DFT results

compound, space group, case, method, remark, result
"BPSG (Si28B6P4O75 model, Si:B:P = 14:3:2)", -, "reaction Si-O + H2 → Si-H + H-O of one molecule with one Si-O bond, transition state for one 1.61 Å Si–O bond chosen for a low TS energy, attacked Si bonded to 4 O, leaving O bonded to 2 Si with a bond angle of 149°", r2SCAN+rVV10, the glass is a bond-switching model; other bonds change too, Bader charge on the attacked Si atom 3.20 e; Bader charge on the leaving O atom -1.63 e; Bader charge of the molecule's attacking hydrogen -0.68 e; net Bader charge on the transferring H 0.69 e
a-Si3N4 surface bearing 4.3 NH2 groups and 4.3 NH groups per nm², -, "reaction Mo(cht)(CO)3 → Mo(cht)(CO)2* + CO (Mo(cht)(CO)3 = tricarbonyl(cycloheptatriene)molybdenum) at a full inhibitor layer of acetylacetone (enol) (bound by Hacac + NH2* → C5H7O2* + NH3; 3.4 per nm²), 1.16 nm² supercell, gas pressure 10 Pa", transition-state theory on HSE06-D3(BJ)//r2SCAN+rVV10, "not checked against measurements; from a constrained structure, not a true saddle; its edge-sharing tetrahedra may be unusually reactive; one patch of a glass that a learned potential made; the final products' energy is unknown; the slab has a lower form; with estimated vibrations", "log10(net TOF / s⁻¹) at 150 °C, without competing reactions -70.6; log10(net TOF / s⁻¹) at 250 °C, without competing reactions -57.4; log10(net TOF / s⁻¹) at 350 °C, without competing reactions -48.5"
InGaZnO4 in the amorphous phase, -, "In atom (bonded to 6 O at 2.11 to 2.56 Å), no defects, quench #5", r2SCAN with semicore states, "such values missed their lab check, which had only other elements; a learned potential made the glass", ¹¹⁵In NMR quadrupolar coupling parameter C_Q 161 MHz
gas-phase dissociation In(EtCp)Me⁻ (rearranged) → InMe⁻ + EtCp, -, -, ωB97M-V//ωB97X-D3(BJ), not checked against measurements, fragmentation energy at 0 K 2.80 eV
GaN, -, Pd at the Ga position (PdGa), r2SCAN with HSE06 band edges, such peaks were too low in GaN, PL band maximum ħω_max for radiative capture of a VBM hole in charge state -1 1.76 eV
monoclinic ZrHfO4, Pc, "C at the O position (CO), orthorhombic (polar), (001) planes occupied alternately by Hf and Zr, defect charge +2, O site with CN = 4, C1 local symmetry", HSE06 at r2SCAN's lattice, -, average C–O bond length over 2 bonds to the defect C 1.470 angstrom
uncovered (110) face of molybdenum, -, "band of the S-C stretch of CH2 bonded to C and S (mixed with the skeletal bend at Mo bonded to 10 Mo and S; one mode per cell) at the reacting site after the step EtSH → SEt* + H* (EtSH dissociates at a bond to H), supercell cross-section 1.1 nm²", DFT-PBEsol, the product may have lower forms, ⟨d⟩ of the stretching bonds 1.844 angstrom
orthorhombic Rh3Te2, Cmcm, "r2SCAN cell and atomic positions, with b > c > a", r2SCAN with spin–orbit coupling, -, ballistic conductance per unit area across the (001) plane 0.344 ×10¹⁵ S/m²; ballistic conductance per unit area across the (100) plane 0.606 ×10¹⁵ S/m²; ballistic conductance per unit area across the (010) plane 0.357 ×10¹⁵ S/m²; ballistic conductance per unit area across the (110) plane 0.586 ×10¹⁵ S/m²; ballistic conductance per unit area across the (101) plane 0.558 ×10¹⁵ S/m²; ballistic conductance per unit area across the (011) plane 0.344 ×10¹⁵ S/m²